nickel substitution for tungsten at the WSi₂(110)/Si(111) interface, 1.95×10¹⁴ atoms/cm²
functional: r2SCAN
remark: another sort of site lies lower; the contact is strongly strained; a lone dopant may differ; an idealized interface; this method failed its lab check
interstitial energy in the silicon interior with respect to the main interface site: 0.86 eV
impurity energy on the Si sublattice in the first atomic plane of WSi₂, referenced to the principal interfacial site: -1.10 eV
E_rel (W site, WSi₂ atomic layer 2, main interface site = 0): 0.00 eV
ΔE (substituting for W in bulk WSi₂, relative to the main interface site): 1.15 eV

Sb substituting for Ge at the interface between GeO₂ and the Ge(001) substrate, 1.55×10¹⁴ atoms/cm²
functional: r2SCAN
remark: energies inside the oxide are probably several eV too high; an idealized interface; this method failed its lab check
ΔE (substituting for O in bulk GeO₂, relative to the main interface site): 0.53 eV

interstitial oxygen segregated at the Er₃Si₅(0001)/Si(111) interface, 1.3×10¹⁴ atoms/cm²
functional: r2SCAN
remark: another sort of site lies lower; an idealized interface; this method failed its lab check
interstitial energy in the silicon interior with respect to the main interface site: 1.75 eV
energy change on moving from the main interface site to an interstitial site in the interface: 0.00 eV
interstitial energy in the Er₃Si₅ interior with respect to the main interface site: 1.10 eV
ΔE (substituting for Si in bulk Er₃Si₅, relative to the main interface site): 0.82 eV

In₀.₂₅Ga₀.₇₅As on (001) GaAs with C substitution for As at the interface, 1.56×10¹⁴ atoms/cm²
functional: HSE06
ΔE (substituting for As in bulk GaAs, relative to the main interface site): 0.09 eV
E_rel (As site, GaAs atomic layer 2, main interface site = 0): 0.06 eV
impurity energy on the As sublattice in the first atomic plane of In₀.₂₅Ga₀.₇₅As, referenced to the principal interfacial site: 0.00 eV
ΔE (substituting for As in bulk In₀.₂₅Ga₀.₇₅As, relative to the main interface site): -0.02 eV